trigonal ordered Cd0.5Hg0.5S0.75Se0.25 (space group P3m1, no. 156)
functional: Stillinger-Weber (force field)
lowest optical phonon at the zone centre (negative if imaginary): 43.64 cm⁻¹

Na3As-type Li3P, +1% biaxial strain in the (11-20) plane
functional: r2SCAN meta-GGA
lowest optical phonon at the zone centre (negative if imaginary): 129.2 cm⁻¹

hexagonal ordered InSe0.5S0.5 (space group P-6m2, no. 187)
functional: PBE+D3
lowest optical phonon at the zone centre (negative if imaginary): 17.27 cm⁻¹

trigonal SnO2 (space group P3121, no. 152)
functional: DFT-LDA
lowest optical phonon at the zone centre (negative if imaginary): 106.1 cm⁻¹
mean electronic relative permittivity: 4.433
long-wavelength refractive index (mean over directions): 2.105
experimental value: SnO2 (rutile, P42/mnm): electronic permittivity 3.92 (low temperature); SnO2 (tetragonal, P42/mnm): refractive index 1.997 (293 K)

Rb2PtC2 (space group P-3m1)
functional: DFT (PBE)
lowest optical phonon at the zone centre (negative if imaginary): 35.43 cm⁻¹

rhombohedral Zr2Si3C3Sn2 (space group R3m, no. 160)
functional: PET-OMat-S (machine-learned potential)
lowest optical phonon at the zone centre (negative if imaginary): -56.59 cm⁻¹

WMoS3Te (space group P3m1), -3% biaxial strain in the (0001) plane
functional: PBE+D3(BJ)
lowest optical phonon at the zone centre (negative if imaginary): 37.04 cm⁻¹

purple plague (AuAl2), -1% uniaxial strain along [111]
functional: r2SCAN meta-GGA
lowest optical phonon at the zone centre (negative if imaginary): 231.1 cm⁻¹

CuPt-ordered Ga2PAs (space group R3m), +1.5% uniaxial strain along [11-20]
functional: PBEsol+D3(BJ)
lowest optical phonon at the zone centre (negative if imaginary): 62.79 cm⁻¹

tetragonal ZnGeSi2P4 (space group I-4, no. 82)
functional: PET-OMat-S (machine-learned potential)
lowest optical phonon at the zone centre (negative if imaginary): 80.63 cm⁻¹

trigonal BaSb2O6 (space group P-31m, no. 162), -1.2% biaxial strain in the (0001) plane
functional: PW91
lowest optical phonon at the zone centre (negative if imaginary): 89.52 cm⁻¹

cubic Mg2FeH6 (space group Fm-3m, no. 225)
functional: MACE-MPA-0 (machine-learned potential)
lowest optical phonon at the zone centre (negative if imaginary): 191.9 cm⁻¹